Computed values

compound	space group	method	cell parameter a [Å]	c-axis length [Å]
rhombohedral IrLaAs2	R-3m	DFT (r2SCAN)	4.073	17.22